Simulation summary

Ag7Cu2 (P-31m), at p = 3 GPa by optB86b-vdW → density of states within about 0.2 eV of the Fermi energy 0.238 states/eV per atom